| crystal | case | method | remark | result |
|---|---|---|---|---|
| amorphous In-Ga-Zn-O (In:Ga:Zn = 1:4:1) | In atom (bonded to 6 O; 2.58 Å from the defect) at an O vacancy holding two H (charge +2; as one H on metal and a hydroxyl; the missing O was bonded to 3 Ga; nearest metals Ga at 1.5 Å, Zn at 2.9 Å, Ga at 3.0 Å, Ga at 3.0 Å and Ga at 3.0 Å) | r²SCAN | not checked against measurements; a learned potential made the glass; includes a lasting rearrangement of the glass; without the cell's charged background, about 0.2 eV higher per unit of positive charge; with the core hole its sign may differ | initial-state indium 1s core-electron binding energy minus its mean value in the film without defects -0.26 eV; In 1s binding energy shift without final-state effects, relative to the same atom in the absence of the defect -0.05 eV |
| amorphous In-Ga-Zn-O (In:Ga:Zn = 3:2:1) | O atom (bonded to 1 In and 2 Ga; to 1 In, 1 Ga and 1 Zn without the defect; 3.60 Å from the defect) at an O vacancy with one H 3.5 Å away (charge -1; as H on metal; the missing O was bonded to 1 Ga and 3 Zn; the metals nearest to the vacant site are Zn at 1.5 Å, Ga at 1.7 Å, Zn at 2.0 Å, In at 3.3 Å and Ga at 3.5 Å) | r²SCAN | such values missed their lab check; a learned potential made the glass; metals trap two of the electrons, and in HSE06 such forms are almost never as stable as charge +1 | ¹⁷O C_Q 4.72 MHz; EFG asymmetry parameter η 0.32 |